Simulation summary

We ran GGA-PBEsol on YSc2GaN4 (I4/mmm, No. 139) and found that its electron effective mass is 0.28 electron masses.
In experiments on CdSnAs2 (chalcopyrite, I-42d), the density is 5.72 g/cm³. We ran GGA-PBEsol on CdSnAs2 (P-4m2) and found that its density is 5.642 g/cm³, its mean distance to the nearest neighbour is 2.623 Å, its lattice constant a is 4.278 Å, its lattice constant c is 6.126 Å and its shortest distance from Sn to another atom is 2.647 Å.